Calculated properties

With PBEsol, we obtain for Mg₂CdHgTe₂Se₂ in P1 a me* of 0.11 mₑ.

Calculations on a sheet of GaAlSe3 in C2/m (2 layers) with HSE06+D3(BJ) yield an E_vac − E_VBM of 6.63 eV.

Calculations on a thin (110)-oriented layer of intermetallic Ta₃W (~9 Å thick) with PBEsol yield an electron work function of 4.82 eV.

Calculations on intermetallic Mo₈Rh₄AlNi₃ in I4/mmm with PBEsol yield a compression modulus of 262 GPa.

Calculations on LaPtPdIn in R3m with rev-vdW-DF2 yield a D(E) averaged from about 0.2 eV below to about 0.2 eV above EF of 0.511 states/eV per atom and an average vF of 5.789 10⁵ m/s.

With PET-OMat-S (machine-learned potential), we obtain for intermetallic BaMnAl₃ in Pm-3m a VRH shear modulus G of 46.49 GPa, a Young's modulus (Voigt–Reuss–Hill average) of 112.4 GPa, an elastic constant C11 of 171.8 GPa, an elastic constant C12 of 10.66 GPa, an elastic constant C44 of 31.62 GPa and a Hill-averaged Poisson ratio of 0.209.

Calculations on the (100) surface of Mg2SnSiP4 in I-4 (14.5 Å film) with HSE06 yield a nearest-neighbor distance averaged over all atoms of 2.351 Å, a slab thickness between the outermost nuclei of 14.36 Å and a shortest interatomic distance of 2.235 Å.

With r2SCAN+rVV10, we obtain for CaCoS₂O₈ in C2/m a largest local spin magnetic moment μ_spin of 2.655 μ_B.

With PBEsol, we obtain for Hg₂Zn₃Se₃Te₂ (0 1 0) in Cm (8.5 Å thick film) a conduction band minimum below the vacuum level of 4.15 eV.

Calculations on intermetallic Ni₅Cu₂ in C2/m with HSE06 (remark: doubtful) yield an atomic volume of 11.5 A^3/atom.

With rSCAN, we obtain for Ba3TiFe2O9 in P-3m1 a largest local spin magnetic moment μ_spin of 3.703 μ_B.

Calculations on Mo₃RuCN in C2 with PBEsol yield an atomic volume of 11.7 A^3/atom.

Calculations on a Vac_{I}⁰ center (next to 4 Na and 2 Rb) in ordered Rb₀.₂Na₀.₈I in C2/m (30-atom simulation cell) with r2SCAN yield an average outward displacement of the defect's nearest neighbors of -0.074 Å and a maximum atomic displacement in the host lattice of 0.170 Å.

With r2SCAN, we obtain for a neutral N vacancy (next to 2 Hf and 4 Zr) in Hf2Zr5NbN8 in P2/m (32-atom cell) an average outward displacement of the defect's nearest neighbors of 0.045 Å and a maximum atomic displacement in the host lattice of 0.064 Å.

Calculations on CsCl-type ScIr (1 1 0) (6.8 Å thick film) with SCAN+rVV10 yield an electron work function of 4.46 eV.

Calculations on intermetallic NbAl₁₇ in R3m with PBEsol yield a D(E) averaged from about 0.4 eV below to about 0.4 eV above EF of 0.432 states/eV per atom.